DFT results

Co3Si (P63/mmc) was studied in r2SCAN, where its formation enthalpy equals -0.1 eV per atom. GaSb$_2$O$_6$ (P4$_2$/mnm, no. 136) was studied in r2SCAN, where its average Bader charge of Ga equals 2.01 e, its average Bader charge of Sb equals 2.80 e and its average Bader charge of O equals -1.27 e.